Computed values

| crystal | symmetry | case | theory | remark | result |
|---|---|---|---|---|---|
| LuNi₄Cd | F4̄3m | neutral point defect Ni_Cd, calculated in a cell of 24 atoms | r2SCAN+rVV10 | - | N(E) within ~0.4 eV of EF 0.996 states/eV per atom |
| SrPd₆Sb₄ | P6̄m2 | neutral point defect Va_Pd (11-fold site), pure-element reservoirs, 33-atom supercell | GAM | - | E_form 1.0 eV |
| ordered CaGa₀.₅Al₀.₅ | Cmcm | - | HSE06 | - | N(E) within ~0.4 eV of EF 0.459 states/eV per atom |
| IrGa₂O₆ | - | slab cut parallel to the (010) plane, thickness ≈ 10 Å, indices referred to the ordered cell, Se substituted for the outermost O | PBEsol | - | average nearest-neighbor distance 1.992 Å; z_max − z_min of the atomic positions 11.10 Å; separation between a replacement atom and the closest atom in the rest of the thin film 2.430 Å |
| GaAl₂N₂P | P3m1 | - | HSE06 | - | enthalpy of formation -0.7 eV/atom |
| Sc₃SiC | Pm3̄m | point defect Sn_Si, 1/7 substitution | HSE06 | doubtful: it includes the strain energy of another functional's geometry | substitution energy E_sub -0.5 eV |
| TaW5 | C2/m | (110) surface, 9.0 Å film | r2SCAN | - | average nearest-neighbor distance 2.636 Å; distance between the top and bottom atomic planes of the slab 7.646 Å; minimum distance between any two atoms 2.558 Å |
| Sr₂CuO₃ | Immm | - | PBEsol+DMFT | - | max. long-lived d moment (PM state) 0.135 μB; instantaneous d-shell moment (maximum over sites) 0.759 μB |